When Ga$_{2}$NP (P3m1, No. 156) (-3% biaxial strain in the (0001) plane) is calculated with PET-OMat-S (machine-learned potential), the energy relative to the unstrained cell is 19.12 meV/atom and the mean in-plane stress, positive in tension is -6.446 GPa. When VTiHfN$_{3}$ (P-3m1, No. 164) (P-3m1 order with 33% unlike pairs) is calculated with r2SCAN, the volume is 10.0 Å³/atom. We ran LAK on Y2PdInSn4 (P4/mmm) (remark: doubtful: it includes the strain energy of another functional's geometry) and found that its formation energy is -0.36 eV/atom. We ran PBEsol on Ti$_{2}$ZrPb$_{3}$O$_{9}$ (Pmm2, No. 25) (+0.75% uniaxial strain along [100]) and found that its volume is 13.3 Å³/atom. We ran PBE on GeSiN2O (P21) (+2.25% biaxial strain in the (100) plane, other dimensions held) and found that its mean electron effective mass is 0.40 m_e. When Al$_{2}$PCl (Pmn2$_{1}$, No. 31) is calculated with MACE-MPA-0 (machine-learned potential), the volume is 27.3 Å³/atom. We ran GLLB-SC on MoWSe$_{2}$Te$_{2}$ (P3m1, No. 156) and found that its hole mass (harmonic mean over directions) is 1.055 m_e. When Sc4InN5 (R-3m) is calculated with SevenNet-0 (machine-learned potential), the formation energy is -1.51 eV/atom.